Crystal, Functional, "Shortest Mo-Si distance (adsorbate Mo, surface Si) [angstrom]", Shortest bond between an Mo atom of the adsorbate and an Mo atom of the surface [angstrom], d(Mo–Cl) in the adsorbate [angstrom]
MoCl adsorbate on the silicon-terminated (112) face of tetragonal-phase MoSi2, rev-vdW-DF2, 2.49, 3.23, 2.28